First-principles data

crystal	symmetry	theory	computed energy band gap [eV]
C$_{2}$H$_{16}$B$_{9}$N	P2$_{1}$	HSE06+D3(BJ)	4.50